Simulation summary

At the HSE06, with r2SCAN's spin-orbit correction level, beta-Cu2BaS2 shows a calculated band gap in the cell of 1.44 eV. As measured, Cu2BaS2 (phase not stated) has a band gap of 2.3 eV.
At the HSE06, with r2SCAN's spin-orbit correction level, BaAg2Se2 [I41/amd] (light: 405, lifetime: 1, gap: HSE06, bands: semilocal) shows a calculated band gap in the cell of 2.74 eV.
At the HSE06, with r2SCAN's spin-orbit correction level, ordered Cd0.5Zn0.5S [No. 31] shows a calculated band gap in the cell of 2.50 eV.
According to HSE06, with r2SCAN's spin-orbit correction, AgMgZnInTe4 [I-4] (light: sun, lifetime: 1, gap: HSE06, bands: semilocal) has a calculated band gap in the cell of 1.51 eV.